Crystal	Space group	experiment	Functional	Result
Al2Mo2TaW3	Pmm2	-	r2SCAN	ρ 13.04 g/cm3; mean nearest-neighbour (NN) spacing 2.565 Å; lattice constant a 4.954 Å; length of lattice vector b 5.017 Å; unit-cell parameter c 5.013 Å; mean Mo–neighbor distance (14 nearest neighbors) 2.905 Å
ScLa3I4Br4	Cm	-	r2SCAN+D3(BJ)	ρ 4.925 g/cm3; mean nearest-neighbour (NN) spacing 2.951 Å; lattice constant a 14.34 Å; length of lattice vector b 8.396 Å; unit-cell parameter c 10.04 Å; ∠(a, c) of the conventional cell 134.0 °
GaCuGe3	P3_121	-	r2SCAN	ρ 6.618 g/cm3; mean nearest-neighbour (NN) spacing 2.499 Å; lattice constant a 6.130 Å; unit-cell parameter c 8.122 Å; mean Ge–neighbor distance (8 nearest neighbors) 2.775 Å; mean Ga–neighbor distance (8 nearest neighbors) 2.789 Å
PbHg3Se4	Pmn21	-	r2SCAN	ρ 7.294 g/cm3; mean nearest-neighbour (NN) spacing 2.710 Å; lattice constant a 8.911 Å; length of lattice vector b 7.745 Å; unit-cell parameter c 7.420 Å; mean Pb–neighbor distance (4 nearest neighbors) 2.958 Å
Sn2V	P6_222	-	r2SCAN	ρ 8.104 g/cm3; mean nearest-neighbour (NN) spacing 2.891 Å; lattice constant a 5.258 Å; unit-cell parameter c 7.405 Å; mean Sn–neighbor distance (10 nearest neighbors) 2.982 Å
Mg2La4IrRh5Ga8	Fmm2	-	r2SCAN	ρ 7.926 g/cm3; mean nearest-neighbour (NN) spacing 2.678 Å; lattice constant a 8.201 Å; length of lattice vector b 8.546 Å; unit-cell parameter c 22.34 Å; mean Ir–neighbor distance (5 nearest neighbors) 2.553 Å
MgCaO2	Pmmn	-	PBEsol	ρ 3.473 g/cm3; mean nearest-neighbour (NN) spacing 2.173 Å; lattice constant a 3.147 Å; length of lattice vector b 4.590 Å; unit-cell parameter c 6.381 Å; mean Ca–neighbor distance (6 nearest neighbors) 2.327 Å
Mg15Rh3Cu2Hg	C2/m	-	PBEsol	ρ 4.138 g/cm3; mean nearest-neighbour (NN) spacing 2.736 Å; lattice constant a 14.45 Å; length of lattice vector b 6.421 Å; unit-cell parameter c 9.140 Å; ∠(a, c) of the conventional cell 108.7 °
Ga4K3RbH4	Pm	-	r2SCAN	ρ 3.012 g/cm3; lattice constant a 7.456 Å; length of lattice vector b 4.734 Å; unit-cell parameter c 8.135 Å; ∠(a, c) of the conventional cell 111.2 °; mean K–neighbor distance (4 nearest neighbors) 2.789 Å
InSnO3	P-31m	-	HSE06	ρ 5.467 g/cm3; mean nearest-neighbour (NN) spacing 2.013 Å; lattice constant a 5.481 Å; unit-cell parameter c 6.572 Å; mean Sn–neighbor distance (3 nearest neighbors) 1.975 Å
Pd3Ag2Hg4	Fmm2	-	r2SCAN	ρ 13.49 g/cm3; mean nearest-neighbour (NN) spacing 2.836 Å; lattice constant a 4.186 Å; length of lattice vector b 12.72 Å; unit-cell parameter c 12.36 Å; mean Ag–neighbor distance (12 nearest neighbors) 2.924 Å
PdLi2Au4	Immm	-	r2SCAN	ρ 13.50 g/cm3; mean nearest-neighbour (NN) spacing 2.787 Å; lattice constant a 2.809 Å; length of lattice vector b 3.987 Å; unit-cell parameter c 19.95 Å; mean Li–neighbor distance (12 nearest neighbors) 2.819 Å
Bi6Sn3CeLa2	C2/m	-	PBEsol	ρ 9.868 g/cm3; mean nearest-neighbour (NN) spacing 3.372 Å; lattice constant a 11.72 Å; length of lattice vector b 6.963 Å; unit-cell parameter c 8.367 Å; ∠(a, c) of the conventional cell 91.99 °
Al2Mg3SiO8	Cm	-	HSE06	ρ 3.393 g/cm3; mean nearest-neighbour (NN) spacing 1.839 Å; lattice constant a 16.62 Å; length of lattice vector b 3.012 Å; unit-cell parameter c 5.558 Å; ∠(a, c) of the conventional cell 95.32 °
Pb4BaTeS4	Imm2	-	HSE06	ρ 6.901 g/cm3; mean nearest-neighbour (NN) spacing 3.001 Å; lattice constant a 4.342 Å; length of lattice vector b 6.202 Å; unit-cell parameter c 21.83 Å; mean Te–neighbor distance (6 nearest neighbors) 3.176 Å
CaO2	Pa-3	CaO2 (I4/mmm): density = 3.23 g/cm³	HSE06	ρ 2.991 g/cm3; mean nearest-neighbour (NN) spacing 1.772 Å; lattice constant a 5.429 Å; mean Ca–neighbor distance (6 nearest neighbors) 2.367 Å
Bi6Se4S2Te3	Cm	-	HSE06+D3	ρ 7.346 g/cm3; mean nearest-neighbour (NN) spacing 2.880 Å; lattice constant a 7.263 Å; length of lattice vector b 12.57 Å; unit-cell parameter c 10.27 Å; ∠(a, c) of the conventional cell 103.6 °
Ga2ZnMg3P2N8	P1	-	HSE06	ρ 4.314 g/cm3; mean nearest-neighbour (NN) spacing 1.777 Å; lattice constant a 5.080 Å; length of lattice vector b 5.597 Å; unit-cell parameter c 6.115 Å; mean Mg–neighbor distance (4 nearest neighbors) 2.055 Å
Zr6TeSSe10	P1	-	r2SCAN+rVV10	ρ 5.291 g/cm3; mean nearest-neighbour (NN) spacing 2.669 Å; lattice constant a 7.331 Å; length of lattice vector b 7.595 Å; unit-cell parameter c 9.835 Å; mean S–neighbor distance (3 nearest neighbors) 2.567 Å
Pt3PdZr3As4	Cm	-	HSE06	ρ 9.343 g/cm3; mean nearest-neighbour (NN) spacing 2.609 Å; lattice constant a 8.650 Å; length of lattice vector b 8.661 Å; unit-cell parameter c 7.372 Å; ∠(a, c) of the conventional cell 125.5 °
CoMn2VTa2	Cmcm	-	r2SCAN	ρ 12.15 g/cm3; mean nearest-neighbour (NN) spacing 2.456 Å; lattice constant a 4.807 Å; length of lattice vector b 8.669 Å; unit-cell parameter c 7.634 Å; mean Mn–neighbor distance (12 nearest neighbors) 2.625 Å
CdMg2Se3	C2/m	-	r2SCAN	ρ 5.154 g/cm3; mean nearest-neighbour (NN) spacing 2.761 Å; lattice constant a 20.39 Å; length of lattice vector b 3.922 Å; unit-cell parameter c 6.799 Å; ∠(a, c) of the conventional cell 109.5 °
NiCu2V	I-4m2	-	r2SCAN	ρ 8.373 g/cm3; mean nearest-neighbour (NN) spacing 2.536 Å; mean Ni–neighbor distance (12 nearest neighbors) 2.552 Å; mean Cu–neighbor distance (12 nearest neighbors) 2.552 Å
Zn4Mg2S5Te	Cm	-	r2SCAN	ρ 3.765 g/cm3; mean nearest-neighbour (NN) spacing 2.386 Å; lattice constant a 20.59 Å; length of lattice vector b 3.972 Å; unit-cell parameter c 6.837 Å; ∠(a, c) of the conventional cell 109.4 °